Computed values

SiI4/Ti5Si3(0001) with mixed Si/Ti termination by optB88-vdW//rev-vdW-DF2 (remark: the same calculation in rev-vdW-DF2 missed its lab check on binding energies; the program warned about an electronic state; some starts fell apart, so it may be short-lived) → harmonic ΔG_ads at 200 °C, 10 Pa -1.07 eV, harmonic ΔG_ads at 300 °C, 10 Pa -0.82 eV, harmonic ΔG_ads at 400 °C, 10 Pa -0.56 eV
AlFI2 on Al-terminated D0₂₃-ZrAl3(110) by r²SCAN+rVV10//rev-vdW-DF2 (remark: the same calculation in rev-vdW-DF2 missed its lab check on binding energies) → harmonic ΔG_ads at 200 °C, 10 Pa -1.40 eV, harmonic ΔG_ads at 300 °C, 10 Pa -1.13 eV, harmonic ΔG_ads at 400 °C, 10 Pa -0.86 eV
Cu(P(CH3)3)Cp adsorbed on Al/Cu-terminated η2-CuAl(001) (axes b < c < a) by r²SCAN+rVV10//rev-vdW-DF2 (remark: the same calculation in rev-vdW-DF2 missed its lab check on binding energies) → harmonic ΔG_ads at 200 °C, 10 Pa -0.61 eV, harmonic ΔG_ads at 300 °C, 10 Pa -0.33 eV, harmonic ΔG_ads at 400 °C, 10 Pa -0.04 eV
AlH2F/RuAl(110) with mixed Al/Ru termination by optB88-vdW//rev-vdW-DF2 (remark: the same calculation in rev-vdW-DF2 missed its lab check on binding energies) → harmonic ΔG_ads at 200 °C, 10 Pa -2.39 eV, harmonic ΔG_ads at 300 °C, 10 Pa -2.15 eV, harmonic ΔG_ads at 400 °C, 10 Pa -1.91 eV